First-principles data

PBE+D3(BJ) predicts that a 2D sheet of monoclinic W2MoS5Se (Cm) (2 layers thick) (remark: doubtful) has an ionization potential of 5.4 eV.

As measured, CdSe (phase not stated) has an ionisation energy of 6.62 eV (single crystal, (110) face, 1x1 surface). GGA-PBE predicts that the (110) surface of zinc-blende CdSe (F-43m) (10.9 Å film) has an ionization potential of 5.7 eV.

PBE+D3(BJ) gives a 2D sheet of monoclinic AsP (C2) (3 layers thick) an ionization potential of 4.3 eV.

r2SCAN+D3(BJ) gives the (10-11) rhombohedral GaInO3 surface (R-3) (film thickness 8.6 Å) an ionization potential of 6.6 eV.

r2SCAN+D3(BJ) predicts that a 2D sheet of monoclinic Ga4SeS3 (Cm) (thickness 1 layer) (remark: doubtful) has an ionization potential of 6.4 eV.

LDA predicts that the (010) orthorhombic TiGeSi surface (Imm2) (film thickness 3.5 Å) has an ionization potential of 5.0 eV.

MS2 gives a 2D sheet of rhombohedral Cr2Cl3Br3 (R3) (2 layers thick) (remark: doubtful) an ionization potential of 6.6 eV.

optB88-vdW gives a 2D sheet of ScSbSeTe2 (remark: doubtful) an ionization potential of 5.8 eV.

optB88-vdW predicts that the (10-11) rhombohedral GaAlO3 surface (R-3) (film thickness 4.0 Å) has an ionization potential of 6.5 eV.

GGA-PBE gives a (0001) film of MgTiO3 (about 9 Å thick) an ionization potential of 4.3 eV.

GGA-PBEsol predicts that the (11-20) trigonal In3NPAs surface (P3m1) (film thickness 8.0 Å) has an ionization potential of 5.1 eV.

In experiments on CdS (phase not stated), the ionisation energy is 6.7 eV (single crystal, (110) face, 1x1 surface). PBE+D3 predicts that the (110) zinc blende CdS surface (film thickness 18.7 Å) has an ionization potential of 6.0 eV.

HSE03 predicts that the point defect Fe(W) (next to 6 S) in a sheet of W2MoS4Se2 (16.7% Fe doping) (remark: doubtful: the run may have ended in a false, metastable or unconverged electronic or spin state) has an ionization potential of 5.3 eV.

Experimentally, SiO2 (amorphous) has an ionisation energy of 9.4 eV. optB88-vdW predicts that the (0001) surface of low quartz (SiO2) (film thickness 11.0 Å) has an ionization potential of 8.6 eV.

LAK gives the (110) c-BP surface (film thickness 6.4 Å) an ionization potential of 6.1 eV.

PBE0@PBE predicts that the (100) orthorhombic IrSbS surface (Pmn2_1) (film thickness 3.8 Å) has an ionization potential of 5.6 eV.

GGA-PBEsol gives the (11-20) trigonal Ga2NP surface (P3m1) (film thickness 7.1 Å) an ionization potential of 5.3 eV.

r2SCAN+rVV10 gives a sheet of CrSBr (Pmmn) (2 layers) an ionization potential of 6.4 eV.

GGA-PBE predicts that the point defect V(N)× in a sheet of BN (simulation box of 32 atoms) has an ionization potential of 3.2 eV.

r²SCAN gives the (11-20) surface of Ge3C (P-6m2) (9.1 Å film) an ionization potential of 4.5 eV.

r2SCAN+rVV10 predicts that the (111) surface of antifluorite Mg2Sn (Fm-3m) (3.9 Å film) has an ionization potential of 3.8 eV.

HSEsol gives Cr substituting for W in a sheet of WSSe (14.3% Cr) (remark: doubtful) an ionization potential of 5.6 eV.

Experiment gives Te (P3121) an ionisation energy of 4.9 eV (sum of gap and electron affinity). PBE+D3(BJ) gives the (0001) trigonal Te surface (P3_121) (film thickness 11.9 Å) an ionization potential of 5.3 eV.

LDA predicts that a (001)-oriented slab of RbF (ca. 11 Å thick, outermost rubidium exchanged for silver) has an ionization potential of 6.8 eV.